{"compound": "BiBO3", "space_group": "P6322", "method": "r2SCAN+rVV10", "net magnetic moment μ [μ_B/atom]": 0.00}